Simulation summary

fifth intermediate in the aqueous cleavage of the Si-N bond of Si(NH2)3-NHBH2 (a cluster model of SiBN) by water (helped by H3PO4), 3 further explicit waters, etchant at 1 mol/L, associative path; at this point: adduct; ωB97M-V/SMD//B3LYP-D4; Si-N Wiberg bond order (bond to the leaving group): 0.33; intrinsic atomic orbital charge on the central Si: 1.76 e; intrinsic atomic orbital charge on the leaving N: -0.82 e